Within r2SCAN, the gadolinium tantalum carbide GdTaC2 (R-3m) is found to have a V/N of 13.4 Å^3/atom.

the scandium iridium silicide Sc3IrSi3 (Pnma) was studied in r2SCAN, where its V/N equals 17.0 Å^3/atom.